HfO2 (P42/nmc), (100) surface, 5.4 Å film
functional: GGA-PBEsol
surface energy: 1.91 J/m2

ordered Sn0.5Ge0.5Sb(11-20) slab (R3m), 9.7 Å thin film
functional: DFT-LDA
surface energy: 0.48 J/m2

pyrite-type palladium diselenide(001) slab, 12.5 Å thin film
functional: GGA-PBE
surface energy: 0.21 J/m2

Sc2OSeTe(11-20) slab (R3m), 5.5 Å thin film
functional: GGA-PBEsol
surface energy: 0.63 J/m2

rutile germanium oxide(100) slab, 4.4 Å thin film
functional: GGA-PBEsol
surface energy: 1.01 J/m2

hcp palladium(10-10) slab (P63/mmc), 14.1 Å thin film
functional: GGA-PBE
remark: doubtful: it includes the strain energy of another functional's geometry
surface energy: 1.36 J/m2
expt.: Pd (fcc, Fm-3m): mean surface energy = 2.1 J/m²

GeSi3C3Sn(11-20) slab (P3m1), 8.4 Å thin film
functional: PBE+D3
remark: doubtful: it includes the strain energy of another functional's geometry
surface energy: 1.11 J/m2

NiPt2Co(110) slab (Pmmm), 8.6 Å thin film
functional: PET-OMat-S (machine-learned potential)
surface energy: 1.70 J/m2

ordered Hf0.5Zr0.5O2(100) slab (Pmmn), 3.5 Å thin film
functional: DFT-LDA
surface energy: 1.21 J/m2

akimotoite (magnesium metasilicate), (11-20) face, 7.1 Å thin film
functional: r²SCAN
surface energy: 1.57 J/m2

ordered CdS0.5Te0.5(11-20) slab (P3m1), 8.6 Å thin film
functional: PBE+D3(BJ)
remark: doubtful: it includes the strain energy of another functional's geometry
surface energy: 0.33 J/m2

NiCo2Si6(100) slab (Immm), 5.7 Å thin film
functional: GGA-PBEsol
surface energy: 1.91 J/m2

SnPtTe4 (C2/m), (100) surface, 21.9 Å film
functional: GGA-PBEsol
surface energy: 0.13 J/m2

Zintl phase sodium thallide(001) slab, 7.5 Å thin film
functional: PET-OMat-S (machine-learned potential)
surface energy: 0.33 J/m2

rock-salt CaS (Fm-3m), (001) surface, 8.5 Å film
functional: GGA-PBEsol
surface energy: 0.50 J/m2

dhcp cobalt metal(10-10) slab, 4.3 Å thin film
functional: GGA-PBE
surface energy: 2.24 J/m2
expt.: Co (phase not stated): mean surface energy = 2.282 J/m² (high temperature, printed temperature unit doubtful)

B2 iron monoaluminide(110) slab, 4.1 Å thin film
functional: SevenNet-l3i5 (machine-learned potential)
surface energy: 1.88 J/m2

TiIrSi (Pnma), (010) surface, 3.8 Å film
functional: GGA-PBEsol
surface energy: 2.55 J/m2

ordered In0.6Ga0.4P0.6As0.4(11-20) slab (R3m), 6.1 Å thin film
functional: DFT-LDA
remark: doubtful: it includes the strain energy of another functional's geometry
surface energy: 0.78 J/m2

NiPtFe2(110) slab (Pmmm), 4.2 Å thin film
functional: GGA-PBEsol
surface energy: 2.21 J/m2

InAl5P6(010) slab (Cm), 17.6 Å thin film
functional: GGA-PBEsol
surface energy: 0.99 J/m2

indium(III) antimonide(110) slab, 6.9 Å thin film
functional: WC
remark: doubtful: it includes the strain energy of another functional's geometry
surface energy: 0.49 J/m2

thallium gallium selenide(100) slab (I4/mcm), 15.6 Å thin film
functional: r²SCAN
remark: doubtful: it includes the strain energy of another functional's geometry
surface energy: 0.18 J/m2

Ta (Im-3m), (111) surface, 4.7 Å film
functional: PET-OMat-S (machine-learned potential)
surface energy: 2.68 J/m2
expt.: Ta (bcc, Im-3m): mean surface energy = 2.8 J/m²

CoZn (P6/mmm), (10-10) surface, 7.1 Å film
functional: GGA-PBE
surface energy: 1.29 J/m2

GeSi3C4 (Cm), (010) surface, 7.1 Å film
functional: GGA-PBE
surface energy: 0.93 J/m2

rock-salt silver(I) chloride(001) slab (Fm-3m), 5.4 Å thin film
functional: DFT-LDA
remark: doubtful: it includes the strain energy of another functional's geometry
surface energy: 0.32 J/m2

VRuO4(010) slab (P21/c), 4.8 Å thin film
functional: PET-OMat-S (machine-learned potential)
surface energy: 1.25 J/m2

LiIn (Pm-3m), (110) surface, 4.7 Å film
functional: r²SCAN
surface energy: 0.45 J/m2

beta-cristobalite silicon dioxide(110) slab (I-42d), 7.1 Å thin film
functional: PBE+D4
surface energy: 2.08 J/m2
expt.: SiO2 (amorphous, fused silica): mean surface energy = 0.3 J/m² (approximate, solid-vapour)

carborundum(100) slab (Pmma), 9.0 Å thin film
functional: non-SCC DFTB (tight binding)
surface energy: 0.90 J/m2
expt.: SiC (hexagonal, P63mc): mean surface energy = 3 J/m²

Cs2TiCl3Br3 (R3m), (11-20) surface, 7.4 Å film
functional: PET-OMat-S (machine-learned potential)
surface energy: 0.06 J/m2